At the r²SCAN level, glaserite-type K3NaSe2O8 (+1.5% uniaxial strain along [1-100]) shows a ΔE vs. the undeformed cell of 0.569 meV/atom and a tension-positive uniaxial stress of 0.772 GPa.
At the GFN1-xTB (tight binding) level, tetragonal CoNiSi4 (P4/mmm) (-2.25% uniaxial strain along [100], other dimensions held) shows a ΔE vs. the undeformed cell of 4.492 meV/atom and a tension-positive uniaxial stress of -4.707 GPa.